MgLa2Rh3Ge4 in P-4m2, neutral antisite Rh on the Ge sublattice (site 1 of 3), supercell of 30 atoms
functional: optB88-vdW
D(E) averaged from about 0.4 eV below to about 0.4 eV above EF: 0.643 states/eV per atom

ZrNi2Al5 in C2/m, Hf substituting for Zr, sublattice concentration 1/4
functional: HSE06 hybrid DFT
remark: doubtful
D(E) averaged from about 0.4 eV below to about 0.4 eV above EF: 0.199 states/eV per atom